Computed values

Task: estimate the ωB97M-V//r2SCAN+rVV10 result for the reaction O-H* + SiH2(NEt2)2 → O-SiH2(NEt2)* + HNEt2 (first ligand exchange) on m-HfO2(-111) surface with mixed hydroxylation, 2.3 bridging and 2.3 terminal OH per nm² (1.31 nm² cell) (remark: r2SCAN+rVV10 missed its lab check on barriers; a barrierless path may exist; a higher saddle may lie on the way; a lower path may exist; the reference surface relaxed to a lower form).
Answer: surface reaction barrier from the adsorbed reactant, E_act 0.38 eV

Task: estimate the r2SCAN+rVV10 result for the ligand transfer F* + SiHCl(CH3)2 → Cl* + SiHF(CH3)2, which hands Cl to a top Y atom (originally bonded to 3 O and 3 F) on fluorinated bixbyite Y2O3(111), with 3.1 F per nm² (1.94 nm² cell) (remark: this method missed its lab check on barriers; the reagent may bind far more strongly at the surface's O).
Answer: forward activation barrier starting from the adsorbed reactant 1.02 eV and highest overall barrier between any state and a later state, with the desorption step counted 1.02 eV

Q: What does PBE0-D3(BJ) on r2SCAN+rVV10 geometries give for the reaction Si-O + H2 → Si-H + H-O of one molecule with one Si-O bond in ordinary-density a-SiO2 constructed with a bond-switching algorithm (at the bond with the lowest transition state found) (remark: barely checked against measurements; the glass is a bond-switching model; probably about 0.2 eV too low, to judge by coupled cluster on molecules; the attacked bond doesn't fully break)?
A: The activation energy E_a from the lowest-energy pre-reaction state at the bond is 1.94 eV.

Task: estimate the HSE06-D3(BJ)//r2SCAN+rVV10 result for the etch step (*Si)(*SiF)2SiF + NH3(g) → (*Si)(*SiF)2Si(NH2) + HF(g) (NH3 replacing F) on Si(110), with one F on each top Si atom (1.25 nm² cell) (remark: r2SCAN+rVV10 missed its lab check on barriers).
Answer: E(TS) − E(adsorbed reactants) 1.00 eV, E_TS (relative to separated reactants) 0.33 eV, reverse barrier from an intermediate 0.83 eV and maximum energy increase from any state to any later state along the reaction path, counting desorption 1.03 eV

Q: What does RPBE//r2SCAN+rVV10 give for the etch step (*Ge)GeHF2 + H2O(g) → *GeH + GeHF2(OH)(g) (H2O breaking the last Ge-Ge back bond) on H/Ge(111) at a coverage of one H on every top-layer Ge atom (1.25 nm² cell) (remark: r2SCAN+rVV10 missed its lab check on barriers)?
A: The E(TS) − E(adsorbed reactants) is 1.71 eV, the E_TS (relative to separated reactants) is 1.81 eV, the energy barrier for the back reaction from the adsorbed product complex is 1.50 eV and the maximum energy increase from any state to any later state along the reaction path, counting desorption is 1.81 eV.

Q: What does rev-vdW-DF2//r2SCAN+rVV10 give for the reaction CH3* + H* → CH4(g) (recombinative desorption) at two top atoms that face each other across a trough (In-CH3 and As-H) on otherwise clean InAs(110) surface (1.57 nm² cell) (remark: r2SCAN+rVV10 missed its lab check on barriers)?
A: The activation energy is 0.87 eV and the reverse barrier height with respect to the products in their adsorbed state is 1.87 eV.

Task: estimate the RPBE//r2SCAN+rVV10 result for the etch step (*N)2SiF2 + HF(g) → (*N)SiF3 + *NH (HF breaking the Si-N back bond, with a neighbouring group of the surface as the proton's relay; once the site has reacted with 1 HF) on β-Si3N4(10-10) slab capped with 4.5 NH2/nm² and 4.5 NH/nm² (1.32 nm² cell) (remark: r2SCAN+rVV10 missed its lab check on barriers).
Answer: E(TS) − E(adsorbed reactants) 1.53 eV, E_TS (relative to separated reactants) 0.97 eV and reverse activation energy 1.63 eV

Task: estimate the r2SCAN+rVV10 result for the reaction SiH2(g) → SiH2* (addition to dangling bonds; one Si atom bonds to the bare site) at a bare C atom on 2×1-reconstructed diamond(001) surface, otherwise fully H-terminated (a neighbouring C bears H, 1.01 nm² cell) (remark: this method missed its lab check on barriers; no saddle was found).
Answer: activation barrier from the start of the path 0.00 eV

Task: estimate the rev-vdW-DF2//r2SCAN+rVV10 result for the reaction CH3* + H* → CH4(g) (recombinative desorption) at two bonded surface atoms (In-CH3 and N-H) on otherwise clean InN(11-20) (1.40 nm² cell) (remark: r2SCAN+rVV10 missed its lab check on barriers; a higher saddle may lie on the way; the saddle covers only a later part of the step; the surface rearranged as it relaxed).
Answer: activation energy 1.58 eV

Q: What does r2SCAN+rVV10 give for the ligand transfer Cl* + Al(CH3)3 → CH3* + AlCl(CH3)2, which hands CH3 to a top Ga atom (originally bonded to 3 N and 2 Cl) on GaN (0001) slab carrying 0.75 Cl per top Ga (1.05 nm² cell) (remark: this method missed its lab check on barriers; the polar slab has an unscreened field; the saddle may be that of another motion)?
A: The activation barrier relative to the initial state is 0.74 eV, the E_TS relative to the separated reactants is 0.28 eV, the energy barrier of the back reaction from the adsorbed products is 1.32 eV and the highest overall barrier between any state and a later state, with the desorption step counted is 0.74 eV.

Task: estimate the rev-vdW-DF2//r2SCAN+rVV10 result for the ligand transfer F* + HBr → Br* + HF, which hands Br to a top Li atom (originally bonded to 5 F) on (100) surface of LiF (1.18 nm² cell) (remark: r2SCAN+rVV10 missed its lab check on barriers; a lower path may exist; the saddle may be that of another motion).
Answer: forward activation barrier starting from the adsorbed reactant 0.76 eV, E_TS relative to the separated reactants 0.50 eV and energy barrier of the back reaction from the adsorbed products 0.44 eV

Q: What does r2SCAN+rVV10 give for the reaction SbH3(g) → SbH2* + H* (dissociative adsorption; SbH2 goes to the Ga atom and H to the P atom) at two bonded surface atoms (bare Ga and bare P) on clean GaP(110) (1.25 nm² cell) (remark: this method missed its lab check on barriers)?
A: The E(TS) − E(adsorbed reactants) is 1.03 eV, the energy of the transition state with respect to the infinitely separated reactants is 0.30 eV and the reverse activation energy is 1.44 eV.

Q: What does r2SCAN on r2SCAN+rVV10 geometries give for the reaction Sn-O + NH3 → Sn-NH2 + H-O of one molecule with one Sn-O bond in amorphous ZnSnO3 (at one 2.04 Å bond picked as typical, with the attacked Sn bonded to 6 O, and the leaving O to 2 Sn and 1 Zn at angles of 127° and 128° to the bond) (remark: barely checked against measurements; a learned potential made the glass; other bonds change too; probably about 0.2 eV too low, to judge by coupled cluster on molecules; the search is unsure in glasses with a metal; includes the molecule's move from another atom, where it may react more easily; a higher saddle may lie on the way)?
A: The activation energy E_a from the lowest-energy pre-reaction state at the bond is 1.18 eV.

Task: estimate the rev-vdW-DF2//r2SCAN+rVV10 result for the reaction AlMe3 → AlMe2* + Me* (dissociative adsorption) on bare Re(0001) (1.05 nm² cell) (remark: r2SCAN+rVV10 missed its lab check on barriers).
Answer: surface reaction barrier from the adsorbed reactant, E_act 0.02 eV, TS energy vs. separated reactants -1.71 eV, reverse activation energy 0.41 eV and overall energy barrier (largest rise from any state to a later one) 0.02 eV

Task: estimate the r2SCAN+rVV10 result for the etch step *NbF + *F → NbF2(g) (the Nb is an adatom, and takes F from the terrace) on Nb(110) with 3.3 F per nm² on its terrace (1.23 nm² cell) (remark: not checked against measurements; a higher saddle may lie on the way).
Answer: activation energy 0.35 eV and energy barrier of the back reaction from the adsorbed products 0.69 eV

Task: estimate the RPBE//r2SCAN+rVV10 result for the reaction O-SiH2I* + H2O → O-SiH2(OH)* + HI (co-reactant's ligand exchange; following O-H* + SiH2I2 → O-SiH2I* + HI; the grafted Si is bonded to one O of the surface) on amorphous InGaZnO4 with a surface OH concentration of 6.9 per nm² (1.16 nm² cell) (remark: r2SCAN+rVV10 missed its lab check on barriers; a higher saddle may lie on the way; a lower path may exist; one patch of a glass that a learned potential made).
Answer: activation barrier, largest rise from a minimum to a saddle 1.07 eV

Task: estimate the r2SCAN+rVV10 result for the reaction CCl4(g) → CCl3* + Cl* (dissociative adsorption; CCl3 goes to the As atom and Cl to the Ga atom) at two bonded surface atoms (bare Ga and bare As) on bare A face of GaAs(111) reconstructed with 2×2 periodicity (1.66 nm² cell) (remark: this method missed its lab check on barriers).
Answer: surface reaction barrier from the adsorbed reactant, E_act 0.37 eV, TS energy vs. separated reactants -0.05 eV, reverse activation energy 0.76 eV and overall energy barrier (largest rise from any state to a later one) 0.37 eV

Task: estimate the HSE06-D3(BJ)//r2SCAN+rVV10 with a ωB97M-V cluster correction result for the etch step (*GeH)(*Si)2Si(OH) + H2O(g) → (*Si)2Si(OH)2 + *GeH2 (H2O breaking the Si-Ge dimer bond) on H/Si0.5Ge0.5(100)-(2×1) at a coverage of one H on each dimer atom (at the Si that starts bonded to O at 1.66, Si at 2.35, Si at 2.36 and Ge at 2.47 Å, whose 2.47 Å bond breaks, 1.22 nm² cell) (remark: r2SCAN+rVV10 missed its lab check on barriers; one random arrangement of the alloy).
Answer: E(TS) − E(adsorbed reactants) 1.21 eV

Q: What does HSE06-D3(BJ)//r2SCAN+rVV10 give for the reaction B(C2H5)3(g) → B(C2H5)2* + C2H5* (dissociative adsorption; B(C2H5)2 goes to the Al adatom and C2H5 to the Al rest atom) at an adatom and the nearest rest atom (bare Al and bare Al) on clean (0001) face of AlN in the (2×2) aluminum-adatom phase (1.00 nm² cell) (remark: r2SCAN+rVV10 missed its lab check on barriers)?
A: The E(TS) − E(adsorbed reactants) is 0.75 eV, the energy of the transition state with respect to the infinitely separated reactants is -0.98 eV, the reverse activation energy is 0.38 eV and the overall energy barrier (largest rise from any state to a subsequent one) is 0.75 eV.

Task: estimate the RPBE//r2SCAN+rVV10 result for the reaction O-Ti(OiPr)3* + H2O → O-Ti(OH)(OiPr)2* + iPrOH (co-reactant's ligand exchange; following O-H* + Ti(OiPr)4 → O-Ti(OiPr)3* + iPrOH; the grafted Ti is bonded to one O and two OH of the surface) on hydroxylated α-Al2O3 (0001) with a bridging OH density of 15.3 nm⁻² (1.37 nm² cell) (remark: r2SCAN+rVV10 missed its lab check on barriers).
Answer: E(TS) − E(adsorbed reactants) 1.24 eV, energy of the transition state with respect to the infinitely separated reactants 0.98 eV, back-reaction barrier from the surface-bound products 0.97 eV and overall barrier height including desorption, max(E_j − E_i) over all states i and later states j 1.24 eV

Task: estimate the r2SCAN on r2SCAN+rVV10 geometries result for the reaction Si-O + NH3 → Si-NH2 + H-O of one molecule with one Si-O bond in glassy Y2Si2O7 (at one 1.64 Å bond picked as typical, with the attacked Si bonded to 4 O, and the leaving O to 1 Si and 2 Y at angles of 121° and 128° to the bond) (remark: barely checked against measurements; a learned potential made the glass; other bonds change too; probably about 0.2 eV too low, to judge by coupled cluster on molecules; the search is unsure in glasses with a metal; the highest of 4 saddles; the H passes by way of another atom; includes the molecule's move from another atom, where it may react more easily; a higher saddle may lie on the way).
Answer: activation energy E_a from the lowest-energy pre-reaction state at the bond 2.38 eV